DFT results

1. Hf2SnSiO8 (Cmm2): BEEF-vdW formation energy per atom -2.8 eV atom⁻¹
2. TlSiS3 (P-31m): PET-OMat-S+D3(BJ) (machine-learned potential) formation energy per atom -0.4 eV atom⁻¹
3. Cs3SbTe3 (R3m): MACE-MPA-0 (machine-learned potential) formation energy per atom -0.8 eV atom⁻¹
4. NaGaGeO4 (I-4): MS1 formation energy per atom -1.9 eV atom⁻¹
5. Cs6Au2I3Br (C2): PBEsol formation energy per atom -1.2 eV atom⁻¹
6. intermetallic Zr6GaZn (P-6m2): LAK (remark: doubtful: it includes the strain energy of another functional's geometry) formation energy per atom -0.2 eV atom⁻¹
7. intermetallic ScZrMo4 (F-43m): HSE06 formation energy per atom 0.0 eV atom⁻¹
8. Mg2AuSn (P4/mmm): HSE06 formation energy per atom -0.3 eV atom⁻¹